cubic O6 Pb1 Sr1 V1 Zr1 (space group F-43m, no. 216) by LDA => magnetization M 0.10 Bohr magnetons per atom
orthorhombic Al3 Co5 (space group Cmmm, no. 65) by PBEsol => magnetization M 0.46 Bohr magnetons per atom
tetragonal Ce1 In5 Re1 (space group P4/mmm, no. 123) by r²SCAN => magnetization M 0.15 Bohr magnetons per atom
rhombohedral Ca1 O6 Pb2 Ru1 (space group R-3, no. 148) by mBEEF => magnetization M 0.20 Bohr magnetons per atom